Calculated properties

Calculations on Cd2Zn3SSe4 [R3m] (-1.5% biaxial strain in the (11-20) plane) with PET-OMat-S+D3(BJ) (machine-learned potential) (remark: without LO-TO splitting) yield a top zone-centre optical mode of 323 1/cm.

Calculations on tetragonal Te1 V2 [P4/nmm] with r2SCAN+D3(BJ) yield an electronic density of states near the Fermi level (within about 0.4 eV) of 0.761 states/eV per atom and a Γ-point frequency of the computational cell's topmost phonon branch of 315.2 1/cm.

With HSEsol, we obtain for tetragonal Co1 Nb5 [P4/mmm] a theoretical band gap of 0.0 eV.

Calculations on rhombohedral Bi2 O6 Sr1 Zr1 [R3] (at 8 GPa) with SevenNet-0 (machine-learned potential) yield a volume of 15 Å^3/atom.

With r2SCAN, we obtain for cubic Al2 Co1 Fe1 [Fm-3m] (at 10 GPa) a bulk modulus of 240 GPa.

Calculations on hexagonal Ba2 Cu1 Li1 Sb2 [P-6m2] with MVS yield a direction-averaged hole mass m_h (harmonic mean) of 0.203 mₑ.

Calculations on tetragonal Cu4 S4 Zr1 [I-42m] (-0.8% biaxial strain in the (110) plane) with r2SCAN yield an ε_⊥ (normal to the (110) plane) of 0.628 %.

With N12, we obtain for trigonal Au1 Ni2 Pt1 Si2 [P3m1] a formation energy per atom of -0.4 eV atom⁻¹.

With HSEsol, we obtain for tetragonal Cd1 In2 N4 Si1 [I-42m] a theoretical band gap of 1.6 eV.

Calculations on Ti3NbGa2N2 [P3m1] with rev-vdW-DF2 (remark: doubtful: it includes the strain energy of another functional's geometry) yield a formation energy per atom of -1.2 eV atom⁻¹.

With optB88-vdW, we obtain for tetragonal Hf2 Rh1 Zr1 [P4/mmm] (-0.8% uniaxial strain along [110]) a theoretical band gap of 0.0 eV.

With MACE-MPA-0 (machine-learned potential), we obtain for rhombohedral Au1 Ca2 Pd3 [R-3m] (remark: without LO-TO splitting) a top zone-centre optical mode of 213 1/cm.

Calculations on Na2Li4AcScP4 [C2/m] with PBEsol yield a longitudinal wave velocity of the polycrystalline aggregate of 5.342 km s⁻¹, a polycrystalline shear wave velocity of 3.343 km s⁻¹ and a Debye temperature from elastic constants of 418.8 K.

Calculations on rhombohedral H6 Ir1 La1 [R-3m] (-2.4% biaxial strain in the (11-20) plane) with MACE-MPA-0 (machine-learned potential) yield a strain energy of 4.981 meV per atom and a mean in-plane stress σ_∥ (positive = tensile) of -3.575 GPa.

Calculations on tetragonal In1 Ni2 Pd1 [P4/mmm] (on the lattice of Ni2AuIn) with HSE12s yield a theoretical band gap of 0.0 eV.

With PBEsol, we obtain for trigonal Al2 Au3 Pd1 Zr2 [P3m1] a softest optical mode frequency at q = 0 (negative if unstable) of 67.71 1/cm.

With PET-OMAD-S (machine-learned potential), we obtain for In7P2As4Sb [R3m] (remark: without LO-TO splitting) a top zone-centre optical mode of 309 1/cm.

Calculations on Sn2SiGe5 [Cm] (+3% biaxial strain in the (001) plane) with PET-MAD-S 1.6 (machine-learned potential) yield a volume of 26 Å^3/atom.

With HSE06, we obtain for cubic La1 Nb1 O6 Sr2 [Fm-3m] a formation energy per atom of -3.0 eV atom⁻¹.

Calculations on LaAgSb [I41md] with MS-PBEl yield a formation energy per atom of -0.8 eV atom⁻¹.

With LDA, we obtain for tetragonal Al1 Cu1 Hg2 Se4 [I-4] (remark: doubtful: it includes the strain energy of another functional's geometry) a formation energy per atom of -0.4 eV atom⁻¹.

With PBEsol, we obtain for tetragonal ordered Mg0.5Cd0.5PbP2 [I-4] an arithmetic mean of the Voigt and Reuss shear moduli of 23.27 GPa, an isotropic Young's modulus in the Voigt–Reuss–Hill (VRH) scheme of 61.15 GPa, a single-crystal elastic constant C11 of 73.33 GPa, a single-crystal elastic constant C12 of 45.80 GPa, a single-crystal elastic constant C13 of 44.96 GPa and a single-crystal elastic constant C33 of 75.18 GPa.

With r2SCAN+rVV10, we obtain for tetragonal Li2 Mg1 Pb1 Se4 [I-4] a volume of 26 Å^3/atom.

Calculations on LiBaOH [P4/nmm] with PBEsol yield a theoretical band gap of 2.2 eV.

Calculations on monoclinic La3 S3 Sc2 Se3 Y1 [Cm] with PET-OMAD-S (machine-learned potential) (remark: without LO-TO splitting) yield a top zone-centre optical mode of 293 1/cm.

With LDA, we obtain for Mo3Cu [Pm-3n] (remark: doubtful: it includes the strain energy of another functional's geometry) a formation energy per atom of 0.1 eV atom⁻¹.

With r2SCAN, we obtain for rhombohedral Cd1 Cl6 Na2 Pb1 [R3] a static k value of 10.

With HSE06, we obtain for L12 Ni3Al (+2% uniaxial strain along [001], other dimensions held) a softest optical mode frequency at q = 0 (negative if unstable) of 205.4 1/cm.

Calculations on LiAlSi [F-43m] with HSE06 yield a theoretical direct band gap of 2.306 eV.

Calculations on orthorhombic Ir1 Si2 [Pnnm] with r2SCAN yield a volume of 16 Å^3/atom.

With r2SCAN, we obtain for orthorhombic ordered Sn0.2Si0.8C [Imm2] an electron effective mass of 0.29 mₑ.

With HSE06, we obtain for tetragonal ordered Mg0.5Cd0.5Sc [P4/mmm] (on the lattice of MgSc2In) a softest optical mode frequency at q = 0 (negative if unstable) of 124.0 1/cm.